Q: What does optB88-vdW give for the (10-10) surface of Ta2RuAl3 intermetallic (space group P6_3/mmc) (8.8 Å film)?
A: The WF is 4.0 eV.